First-principles data

MS0 predicts that Zr3SiO8 [I-42m] has a formation energy per atom of -3.48 eV/atom. r2SCAN+SOC gives HfCuAl [P4/nmm] a formation energy per atom of -0.29 eV/atom.